First-principles data

| Formula | Space group | Functional | ΔE_f [eV/atom] |
|---|---|---|---|
| Li3VSe2Te2 | Cmm2, #35 | MACE-MPA-0 (machine-learned potential) | -0.83 |